We ran r2SCAN + spin-orbit coupling on holes in Sr2Ag2ZrS5 [C2/m] (remark: The undoped crystal's own electrons and holes change the coefficient by 10 μV/K or more up to 10¹⁸ per cm³ at 600 K and up to 10¹⁹ at 900 K, and the second set's often at heavier doping and lower temperature too. Those values, of which some even have their sign reversed, hang on the gap, and on giving electrons and holes the same relaxation time. r2SCAN usually makes a gap too narrow. HSE06 gives these bands a gap of 1.16 eV) and found that its highest power factor over relaxation time (300 K) is 4.0 ×10¹⁰ W/(m K² s), its highest power factor over relaxation time (600 K) is 9.8 ×10¹⁰ W/(m K² s) and its highest power factor over relaxation time (900 K) is 16 ×10¹⁰ W/(m K² s).

We ran r2SCAN and HSE06 on orthorhombic SrCuF4 (strontium copper fluoride) [Cmc21, No. 36] and found that its electronic permittivity is 2.29, its ionic permittivity is 5.94, its refractive index is 1.51, its birefringence is 0.057, its reflectance below the gap is 0.042 and its electronic polarisability is 5.88 Å³ per formula unit.